formula, space group, case, theory, result
hexagonal Ti-Cu compound TiCu₂, P6/mmm, -, rSCAN, density of states within about 0.2 eV of the Fermi level 0.668 states/eV per atom; mean Fermi velocity 4.279 10⁵ m/s
monoclinic NbTiSiGe₃, C2, -, HSE12+SOC, density of states within about 0.2 eV of the Fermi level 0.229 states/eV per atom
trigonal Hf₂VSe₄Te₂, P3m1, at the lattice parameters of Hf₂SnSe₄Te₂, rVV10, density of states within about 0.2 eV of the Fermi level 0.420 states/eV per atom; spin polarisation near the Fermi level 71.78 %; largest spin moment on one atom 1.492 μB
trigonal Ni-Ag-Cu-In compound Ni₂AgCuIn₂, P3m1, (112̄0) in-plane biaxial strain of -2%, DFT (LDA), "density of states within about 0.2 eV of the Fermi level 0.452 states/eV per atom; mean in-plane stress, positive in tension -4.614 GPa"
B8 AlAs, -, -, SCAN, density of states within about 0.2 eV of the Fermi level 0.156 states/eV per atom; mean Fermi velocity 7.397 10⁵ m/s
tetragonal Hf₃Te₂ (hafnium telluride), I4/mmm, "(001) in-plane biaxial strain of +1.5%, no out-of-plane cell relaxation", rVV10, "density of states within about 0.2 eV of the Fermi level 0.602 states/eV per atom; mean in-plane stress, positive in tension 2.990 GPa"
CaMgLa2, Pmm2, -, DFT (LDA), density of states within about 0.2 eV of the Fermi level 1.140 states/eV per atom; mean Fermi velocity 2.930 10⁵ m/s
HfNb, P21/m, -, TPSS, density of states within about 0.2 eV of the Fermi level 1.354 states/eV per atom; mean Fermi velocity 2.915 10⁵ m/s
orthorhombic W-Co-Pt compound WCoPt, Imm2, -, OFR2, density of states within about 0.2 eV of the Fermi level 0.758 states/eV per atom; mean Fermi velocity 4.088 10⁵ m/s
L12 Pt3Sn, Pm-3m, +1% biaxial strain in the (001) plane, DFT (PBEsol), "density of states within about 0.2 eV of the Fermi level 0.304 states/eV per atom; mean Fermi velocity 3.162 10⁵ m/s; energy relative to the unstrained cell 2.485 meV/atom; mean in-plane stress, positive in tension 2.350 GPa"
AlPdNiIn, F-43m, -, HSEsol, density of states within about 0.2 eV of the Fermi level 0.280 states/eV per atom; mean Fermi velocity 11.71 10⁵ m/s
Mg2La2Ag3AuGa2, C2, -, BLYP, density of states within about 0.2 eV of the Fermi level 0.682 states/eV per atom
orthorhombic Ti-Nb-Mo compound TiNbMo, Imma, -, vdW-DF-C09, density of states within about 0.2 eV of the Fermi level 1.124 states/eV per atom
tetragonal ScRh₂NiB (scandium rhodium nickel boride), P4/mmm, (110) in-plane biaxial strain of -1.5%, TPSS, density of states within about 0.2 eV of the Fermi level 0.058 states/eV per atom
trigonal Zr₂RuVN₄ (zirconium ruthenium vanadium nitride), P3m1, -, HISS, density of states within about 0.2 eV of the Fermi level 0.464 states/eV per atom
PdAuAgCu, P4mm, -, optB88-vdW, density of states within about 0.2 eV of the Fermi level 0.312 states/eV per atom; mean Fermi velocity 8.190 10⁵ m/s
rhombohedral Mo₂O₃ (molybdenum oxide), R3̄c, +1.5% axial strain along [112̄0] at fixed cross-section, DFT (r2SCAN), density of states within about 0.2 eV of the Fermi level 0.144 states/eV per atom
LaAl, Pm-3m, on the lattice of YAl, hybrid DFT (HSE06), density of states within about 0.2 eV of the Fermi level 0.211 states/eV per atom; mean Fermi velocity 6.137 10⁵ m/s
La2Ir2Ni, Immm, "+4.5% biaxial strain in the (001) plane, other dimensions held", hybrid DFT (HSE06), "density of states within about 0.2 eV of the Fermi level 0.414 states/eV per atom; energy relative to the unstrained cell 65.16 meV/atom; mean in-plane stress, positive in tension 9.709 GPa"
orthorhombic V-Al-Zn compound V₆AlZn, Amm2, -, DFT (PBEsol), density of states within about 0.2 eV of the Fermi level 0.914 states/eV per atom; shear modulus (Hill average) 55.74 GPa; Young's modulus (Hill average) 151.2 GPa; Poisson's ratio (Hill average) 0.356; longitudinal speed of sound in a polycrystal 6.327 km/s; transverse speed of sound in a polycrystal 2.989 km/s
Cu3Au-type VIr₃, -, -, DFT (PBEsol), "density of states within about 0.2 eV of the Fermi level 0.563 states/eV per atom; mean Fermi velocity 4.709 10⁵ m/s; Drude plasma energy (mean over directions) 5.554 eV; resistivity times mean free path, ρλ (mean over directions) 10.37 10⁻¹⁶ Ω m²"
cubic Ti-Co-Cu-Ga compound TiCoCuGa, F4̄3m, at 4 GPa, hybrid DFT (HSE06), density of states within about 0.2 eV of the Fermi level 0.676 states/eV per atom; mean Fermi velocity 3.380 10⁵ m/s
LiNiP, P4/nmm, -, hybrid DFT (HSE06), density of states within about 0.2 eV of the Fermi level 0.487 states/eV per atom
tetragonal Hf-Ru-Pd compound Hf₃Ru₂Pd, P4/mmm, -, WC, density of states within about 0.2 eV of the Fermi level 0.596 states/eV per atom
rhombohedral Lu₂N (lutetium nitride), R3̄m, -, optB88-vdW, "density of states within about 0.2 eV of the Fermi level 0.610 states/eV per atom; mean Fermi velocity 3.732 10⁵ m/s; Drude plasma energy (mean over directions) 3.829 eV; Drude plasma energy (in the basal plane) 4.348 eV; Drude plasma energy (along c) 2.483 eV; resistivity times mean free path, ρλ (mean over directions) 13.97 10⁻¹⁶ Ω m²"
orthorhombic Ga₄NAs₃, Amm2, at the lattice parameters of Al₄NAs₃, r2SCAN+D3(BJ), density of states within about 0.2 eV of the Fermi level 0.095 states/eV per atom
rhombohedral Cu₂MoBr₆ (copper molybdenum bromide), R3̄, (0001) in-plane biaxial strain of +2.4%, DFT (LDA), density of states within about 0.2 eV of the Fermi level 0.516 states/eV per atom; spin polarisation near the Fermi level 99.78 %; largest spin moment on one atom 2.055 μB
rhombohedral LaLuSbTe, R3m, -, DFT (PBEsol), density of states within about 0.2 eV of the Fermi level 0.409 states/eV per atom; mean Fermi velocity 6.301 10⁵ m/s; shear modulus (Hill average) 33.38 GPa; Young's modulus (Hill average) 85.31 GPa; elastic constant C11 108.0 GPa; elastic constant C12 32.90 GPa
orthorhombic PtTeSe, Pmn2₁, -, DFT (LDA), density of states within about 0.2 eV of the Fermi level 0.585 states/eV per atom
hexagonal Ta-Cu-Sn compound TaCuSn, P6₃/mmc, -, DFT (LDA), density of states within about 0.2 eV of the Fermi level 0.838 states/eV per atom
rhombohedral Sr-Au-Cu compound Sr₂AuCu, R3m, -, hybrid DFT (HSE06), density of states within about 0.2 eV of the Fermi level 0.443 states/eV per atom
ScCoNiB2, I-4m2, -, TM, density of states within about 0.2 eV of the Fermi level 0.387 states/eV per atom